DFT-r2SCAN gives ferroelectric RbH2PO4 (Fdd2) (remark: without LO-TO splitting) an ω_max(Γ) of 2630 1/cm.